First-principles data

LDA run on Pt1 W1 (space group Amm2), Pd on the Pt site (next to 4 Pt and 8 W), 1 of 18 replaced finished: electronic DOS in a window of about ±0.4 eV centered on the Fermi energy = 0.616 states/eV per atom
HSE06 run on Pd1 Y1 Zn1(10-10) slab (space group P-62m), 6.2 Å slab (remark: doubtful) finished: electronic DOS in a window of about ±0.2 eV centered on the Fermi energy = 0.527 states/eV per atom
AM05 run on cadmium indium oxide (CdIn2O4) (space group I41/amd), Nb on the In site, 1 of 8 replaced (remark: doubtful: it includes the strain energy of another functional's geometry) finished: substitution energy = -1.47 eV
MACE-MPA-0 (machine-learned potential) run on Ru1 Ta3 (space group Fm-3m) finished: formation energy per atom = -0.23 eV atom⁻¹
HSE06 run on zirconium chloronitride (ZrNCl), O on the N site in a sheet, 1 of 8 replaced (remark: doubtful) finished: E_vac − EF = 3.87 eV
MACE-MPA-0 (machine-learned potential) run on MoPd2 (space group R-3m), (10-11) surface, 11.9 Å film finished: surface energy per unit area = 1.60 J/m²
r2SCAN+D3(BJ)-ATM run on Hf1 Pt3 S2 Se6 (space group Cm), neutral Hf self-interstitial, 24-atom host supercell, chemical potentials taken from the elemental phases (remark: doubtful: it includes the strain energy of another functional's geometry) finished: E_form = -1.71 eV
TM run on Hf2PbC (space group P63/mmc), Si substituting for C, 1 in 8 finished: electronic DOS in a window of about ±0.4 eV centered on the Fermi energy = 0.392 states/eV per atom